Q: What does r2SCAN+rVV10 give for a neutral Al antisite on the Cr site in rhombohedral AlCr3Nb2 (R-3m, No. 166) (24-atom cell, chemical potentials of the pure elements)?
A: The formation enthalpy is -0.28 eV.

Task: estimate the r2SCAN result for a neutral vacancy on the Ta sublattice in triclinic MnTa2Se4 (P-1, No. 2) (28-atom simulation cell).
Answer: density of states within about 0.4 eV of the Fermi energy 0.355 states/eV per atom, net magnetic moment of the simulation cell (spin only) 0.088 μ_B and maximum site-projected spin moment 4.160 μ_B

Q: What does SOGGA give for tetragonal Zn4Ag3MgBa2 (P-4m2, No. 115)?
A: The density of states within about 0.4 eV of the Fermi energy is 0.577 states/eV per atom.

Q: What does HSE06 give for a Zn substitutional on Ga (site 5 of 6) in monoclinic Ga6NP3As2 (Pm, No. 6) (1 in every 12 substituted)?
A: The calculated largest energy gap near the Fermi level is 0.555 eV and the calculated energy of the lowest unoccupied state relative to the highest occupied state is 0.000 eV.